DFT results

When Al2 As1 Ga6 P7 (No. 156) ((0001) plane strained biaxially by +0.75%) is calculated with r2SCAN, the calculated band gap Eg is 1.59 eV.
We ran LDA on Pb3 Sn1 (No. 156) (at p = 0.5 GPa) and found that its calculated band gap Eg is 0.00 eV.
We ran r2SCAN on Ni1 Ru5 (No. 187) (fixed Ru₅Pt cell) and found that its calculated band gap Eg is 0.00 eV.
In the lab, Hf0.5Ti0.5O2 (orthorhombic, Pbcn) shows an optical gap of 3.42 eV (film, annealed, indirect allowed transition, XPS Hf:Ti 0.38:0.62, optical absorption). We ran GW (G₀W₀@LDA) on ordered Hf₀.₅Ti₀.₅O₂ (No. 115) (fixed HfZrO₄ cell) and found that its calculated band gap Eg is 3.55 eV.
We ran HSEsol on As1 Ga1 In1 Sb1 (No. 156) (biaxially strained by +1.5% in the (0001) plane, cell otherwise fixed) and found that its calculated band gap Eg is 0.00 eV.
When tetragonal zirconium oxysulfide (under uniaxial strain of +2% in the [110] direction) is calculated with HSE06@PBE, the calculated band gap Eg is 1.85 eV.
We ran HSE06@PBE on O2 Pb1 Zn1 (No. 99) (at p = 3 GPa) and found that its calculated band gap Eg is 2.70 eV.
We ran LDA on Ge1 Pd2 Pt2 Si3 (No. 6) (under uniaxial strain of -2.25% in the [010] direction) and found that its calculated band gap Eg is 0.00 eV.
When Al1 B5 P6 (No. 38) is calculated with rev-vdW-DF2, the calculated band gap Eg is 0.00 eV.
When Na3AlCSe (Ima2) (+2% biaxial strain in the (001) plane, other dimensions held) is calculated with WC, the calculated band gap Eg is 0.44 eV.
We ran PBE+D3(BJ) on BiAsSe2Te (R3m) and found that its calculated band gap Eg is 0.42 eV.
When Si3 Ta2 Zr1 (No. 164) is calculated with PBE, the calculated band gap Eg is 0.00 eV.
Experiment gives unstrained SrTiO3 (Pm-3m) a band gap of 3.2 eV (bulk). When cubic STO (No. 221) ((001) plane strained biaxially by +0.75%) is calculated with HSE06, the calculated band gap Eg is 3.28 eV.
We ran PBE on La2AuGe3Si3 (Amm2) (at 4 GPa) and found that its calculated band gap Eg is 0.00 eV.
We ran PBEsol on C1 N1 Zr2 (No. 15) and found that its calculated band gap Eg is 0.00 eV.
When ordered Mg₀.₅Zn₀.₅Te (No. 156) ((0001) plane strained biaxially by +1%) is calculated with LDA, the calculated band gap Eg is 1.23 eV.
When Ge2 Ni1 Pt3 Si2 (No. 6) (under uniaxial strain of +1.2% in the [010] direction) is calculated with PBE, the calculated band gap Eg is 0.00 eV.
We ran PBE+U on IrOS (Cmmm) and found that its calculated band gap Eg is 0.00 eV.
We ran r2SCAN on Sc3Ga2N5 (I4/mmm) (+2.4% biaxial strain in the (001) plane) and found that its calculated band gap Eg is 0.89 eV.
When ZrRuN2 (R-3m) (+3% uniaxial strain along [11-20], other dimensions held) is calculated with HSE06@PBE, the calculated band gap Eg is 1.63 eV.
When ordered Sn₀.₂₅Si₀.₇₅O₂ (No. 12) (ε = -3% along [010], all other strain components zero) is calculated with HSE06@PBE, the calculated band gap Eg is 5.93 eV.
We ran HSE06@PBE on Ba2 La1 Nb1 O6 (No. 12) (under uniaxial strain of +1.5% in the [001] direction) and found that its calculated band gap Eg is 4.95 eV.
We ran HSE06 on In2Ga2AlP5 (F222) and found that its calculated band gap Eg is 2.23 eV.
We ran PBEsol on F14 Ge1 Si1 Tl6 (No. 65) (biaxially strained by +2.4% in the (100) plane, cell otherwise fixed) and found that its calculated band gap Eg is 3.40 eV.